Simulation summary

Crystal & Case & Functional & Remark & Combined infrared band strength of their stretches following the step, for polarisation normal to the surface [km/mol] \\
\hline
otherwise H-covered Si(110) & those unreacted Si-H bonds that were held in place (8 per cell) around the step Si2H6(g) → SiH3* + SiH3* (at two bonded surface atoms (bare Ge and bare Ge)), 1.3 nm² cell & finite-field PBEsol & not checked against measurements; the product may have lower forms; each bond is taken as a local mode & 40 \\